Formula; Symmetry; Case; Theory; Remark; Result
m-phase HfO2(001) on an amorphous SiO2 layer; -; "Si atom (bonded to 3 O at 1.62 to 1.66 Å and 1 Si at 2.36 Å; 1.6 Å from the defect's centre; 2.9 Å into the amorphous SiO2 from the interface) at an O vacancy (charge 0; 2.0 Å into the amorphous SiO2 from the interface) in a stack"; PBEsol ΔSCF on HSE06 geometries; "atoms' shifts narrowly missed their lab check; one small model of the interface; the frozen core made Si's shifts 12% too large in test molecules"; "core-level Si 2p binding-energy shift (relative to the same atom without the defect) -1.01 eV; initial-state part of the Si 2p shift (relative to the same atom without the defect) -0.49 eV; final-state (screening) part of the Si 2p shift (relative to the same atom without the defect) -0.52 eV"
amorphous In-Zn oxide (In:Zn = 1:1); -; "In atom (bonded to 6 O; 3.84 Å from the defect) at an O vacancy with one H 2.0 Å away (charge -1; as H on metal; the missing O was bonded to 3 In and 1 Zn; the metals nearest to the vacant site are Zn at 1.5 Å, In at 2.0 Å, In at 2.3 Å, In at 2.8 Å and In at 3.0 Å)"; r2SCAN meta-GGA; "such values missed their lab check, which had only other elements; a learned potential made the glass; it may ionize in a larger cell; metals trap two of the electrons, and in HSE06 such forms are almost never as stable as charge +1"; "quadrupole coupling C_Q of ¹¹⁵In 242 MHz; field-gradient asymmetry η 0.58"
theta-Al2O3; -; vacancy-N pair (VAl–NO), charge +3, spin 1/2, on the Al site with 4 O at a mean 1.77 Å and the O site with 3 Al at a mean 1.83 Å, about Cs symmetry, nucleus: Al with 4 O at 1.74 to 1.89 Å, 2.86 Å from the atom with the most spin, mean of 2 alike; DD-PBE0 on HSE06 geometries; the isotropic part lacks core polarization; "isotropic ²⁷Al hyperfine coupling a -2.34 MHz; axial ²⁷Al hyperfine coupling b (A∥ = a + 2b) 0.84 MHz"
wurtzite ZnO; No. 186; Pd-on-Zn substitution (PdZn), charge +1, spin 3/2, about C3v symmetry, nucleus: Pd with 4 O at 2.03 to 2.06 Å, part of the defect and with the most spin; HSE06 hybrid DFT; "transition-metal guests' couplings missed their lab check; the orbital term is left out, and may be large"; axial ¹⁰⁵Pd hyperfine coupling b (A∥ = a + 2b) 1.90 MHz
cassiterite (SnO2); -; N-In pair (NO–InSn), in its lowest form at each charge; DD-r2SCAN; "the supercell may bias an open shell's anisotropy; not checked against measurements"; "slope of the formation energy with tensile biaxial strain in the (001) plane (charge +3, Fermi level at the valence band top) -159 meV/%; slope of the formation energy with tensile strain under uniaxial stress along [100] (charge +3, Fermi level at the valence band top, minimum over orientations) -57 meV/%; slope of the formation energy with tensile strain under uniaxial stress along [100] (charge +3, Fermi level at the valence band top, maximum over orientations) -6 meV/%"
silicon dangling bond bonded to three N with P substituted for the silicon atom, near the interface of Si3N4 on the polar faces of Al0.25Ga0.75N; -; 1.0 Å into the amorphous Si3N4 from interface 2, the N face, (000-1), of Al0.25Ga0.75N against Si3N4; HSE06 hybrid DFT; one site in one model; "net spin moment (charge state -2) 0.00 μB; length of the P atom's shortest bond, to N (charge state -2) 1.817 Å; intrinsic atomic orbital (IAO) charge of the P atom (charge state -2) 0.17 e"
wurtzite GaN; -; Zn-Li pair (ZnGa–LiGa), charge -1, spin 1, about Cs symmetry, nucleus: Ga with 4 N at 1.90 to 1.95 Å, 1.95 Å from the atom with the most spin, mean of 2 alike; HSE06 hybrid DFT; the isotropic part lacks core polarization; "principal ⁶⁹Ga hyperfine value (smallest in size) -49.2 MHz; principal ⁶⁹Ga hyperfine value (middle in size) -50.6 MHz; principal ⁶⁹Ga hyperfine value (largest in size) -51.2 MHz"
m-HfO2; -; W-Ba pair (WHf–BaHf), in its lowest form at each charge; DD-r2SCAN; not checked against measurements; "relaxation volume (charge 0) 16.6 Å³; slope of the formation energy with tensile biaxial strain in the (001) plane (charge 0) -255 meV/%; slope of the formation energy with tensile strain under uniaxial stress along [100] (charge 0) -123 meV/%"
gas-phase protolysis Ru(dmpd)2 + N2H4 → Ru(NH2NH)(dmpd) + Hdmpd; -; Hdmpd: 2,4-dimethyl-1,3-pentadiene, dmpd: 2,4-dimethylpentadienyl; ωB97M-V//ωB97X-D3(BJ); "this method missed its lab check on activation energies; the saddle lies below the separated products"; activation enthalpy at 298 K (from separated reactants, singlet path) 71.2 kJ/mol
a free-standing (100) film of 6 cation layers cut from polar orthorhombic (Pca21) HfO2; -; polar axis c, 1×2 cell, bare, doped with 1 Zr for Hf per 51 Å² cell, dopants in the second cation layer; one-shot HSE06 on r2SCAN+rVV10 orbitals and geometries; not checked against measurements; solution energy (taking up monoclinic ZrO2 and giving off monoclinic HfO2) -0.032 eV per Zr
gaseous WF4(NH2); -; name: amidotetrafluorotungsten; CCSD(T)//ωB97X-D3(BJ); not checked against measurements; "vertical ionization energy 8.91 eV; adiabatic ionization energy 8.55 eV; vertical electron affinity 0.97 eV; adiabatic electron affinity 1.57 eV; anion vertical detachment energy 2.22 eV"
Ge(100)-(2×1) with mixed SH/H termination, one SH and one H on every dimer, all SH on a common side of the row; -; etch step (*Ge)2(*GeH)Ge(SH) + HF(g) → (*Ge)2GeF(SH) + *GeH2 (HF breaking the Ge-Ge dimer bond), at a site where one Ge atom starts bonded to S at 2.26, Ge at 2.45, Ge at 2.46, Ge at 2.50 Å, 1.28 nm² cell; r2SCAN+rVV10; this method missed its lab check on barriers; "activation barrier (from the adsorbed state) 1.59 eV; transition-state energy (relative to the separated reactants) 1.08 eV; reverse barrier 1.50 eV"
La-doped Pbcn HfO2 (6.25 cat.% La) with compensating O vacancies on 1.56% of O sites; -; clamped to the polar phase's (111) plane at +1% biaxial strain, in its own lowest orientation, one quasi-random Hf30La2O63 cell; DFT (PBEsol); not checked against measurements; energy relative to the polar Pca21 film 58.4 meV per formula unit
hexagonal Co; No. 194; in shear on (11-22) along [-1-123], other stresses relaxed; DFT (PBEsol); -; shear modulus (at small strain) 142 GPa
MgO; Fm-3m; interstitial H, net spin 0 μB at charge +1 and 1 μB at charge 0; HISS; "one charge is never the lowest (negative U); other motions may carry the capture; one vibration describes it poorly; from an extrapolated curve; such barriers missed their lab check, and real ones can be far lower"; Marcus capture barrier (hole capture at charge 0) 0.39 eV
CuCl(110); -; reaction Cu* + Cl* + 2 PMe3(g) → Cu vacancy + CuCl(PMe3)2(g) at a top Cu atom (originally bonded to 3 Cl), 1.60 nm² cell; rev-vdW-DF2//r2SCAN+rVV10; "not checked against measurements; the whole slab distorted, so it may not be the real surface"; overall reaction energy per atom removed -0.56 eV
perovskite-type SrHfO3 in which 1 Sr are replaced by La and 1 Sr by K, per 8 formula units; -; lowest arrangement found, stress-free, space group Pm, pseudocubic axes a ≤ b ≤ c, single domain at 0 K and fixed strain; DFT (PBEsol); the same calculation in r2SCAN+rVV10 missed its lab check; "mean static permittivity 29.6; static permittivity along a 29.9; static permittivity along b 31.2; static permittivity along c 27.6"
H transfer from adsorbed Si2H6 to the surface, leaving adsorbed SiH3SiH2, on Si-terminated C54-TiSi2(111) already bearing 1.7 C6H6 per square nanometer; -; 1.82 nm² cell; rev-vdW-DF2; -; "Si-H distance in the transition state (breaking bond) 2.37 Å; magnitude of the transition state's imaginary frequency (rigid slab) 44 cm-1; net Bader charge on the adsorbate in the transition state -0.68 e; zero-point correction to the forward barrier 0.00 eV"
InGaZnO4; P2/m; Sn on Ga's site next to a vacancy of Ga, with its cations ordered, net spin 2 μB at charge 0 and 1 μB at charge -1; DD-r2SCAN; "one charge is never the lowest (negative U); the spin is unsure"; "mass-weighted displacement ΔQ between the charge states (0/-1) 3.58 amu^½ Å; largest displacement of an atom between the charge states (0/-1) 0.28 Å"
gaseous SnF2Cl; -; name: chlorodifluorotin; binary-encounter-Bethe (BEB) theory on G0W0 levels//ωB97X-D3(BJ); not checked against measurements; electron energy at the peak of the ionization cross section 84 eV
bare anatase TiO2(101); -; "C atom (bonded to 3 F and C; one of 2 alike) of intact adsorbed hexafluoroacetylacetone (enol), coverage 0.86 per nm²"; r2SCAN ΔSCF on r2SCAN+rVV10 geometries; "its lab check passed, but had no case like this; at best metastable, as a reacted form is lower"; core-level C 1s binding energy (from the vacuum level of the adsorbate-free surface, calibrated to one measured line) 297.57 eV
bare Cu(111); -; "band of the antisymmetric Ru-O stretch of O bonded to three Cu and Ru (mixed with the symmetric Cu-O stretch of O bonded to three Cu; antisymmetric Cu-O stretch of O bonded to three Cu and Ru; one mode per cell) at the reacting site after the step RuO4 → RuO3* + O*, 0.9 nm² cell"; r2SCAN+rVV10; "such values missed their lab check in r2SCAN+rVV10; the product may have lower forms"; harmonic wavenumber 536 cm-1
otherwise H-covered 3C-SiC(001)-2×1; -; "reaction SiHCl(g) → SiHCl* (addition to dangling bonds; the Si atom bridges the two sites) at the two atoms of one dimer (bare Si and bare Si), 1.52 nm² cell"; r2SCAN+rVV10; not checked against measurements; reaction energy (from the separated reactants to the product, at the best site found) -3.53 eV
(110)-oriented silicon with hydrogen surface termination outside the reaction site; -; "band of the twist of SiH2 bonded to C and Ge (mixed with the rock of CH3 bonded to Si; one mode per cell) at the reacting site after the step SiH3CH3(g) → SiH2CH3* + H* (at two bonded surface atoms (bare Ge and bare Ge)), 1.3 nm² cell"; r2SCAN+rVV10; the product may have lower forms; "harmonic wavenumber 612 cm-1; harmonic wavenumber with D in place of H 438 cm-1"